Computed values

- bare, unpassivated (001) surface of the monoclinic polymorph of ZrO2, surface O atom (bonded to 3 Zr; 2.6 Å below the adsorbate-free surface's top heavy atom) beside reacted MoO2Cl2 (split into ClMoO2 (on O and Zr) and Cl (on Zr)), θ = 0.93 nm⁻²: r2SCAN ΔSCF on r2SCAN+rVV10 geometries (remark: its lab check passed, but had no case like this; the surface is metastable, as it has a lower form; other products may be lower) O 1s BE (vs. E_vac of the adsorbate-free surface, one-point calibration to experiment) 535.37 eV, O 1s binding energy shift relative to the substrate peak -0.31 eV, O 1s XPS shift due to initial-state effects, measured from the substrate's own peak -0.28 eV, final-state component of the O 1s CLS (referenced to the substrate line) -0.03 eV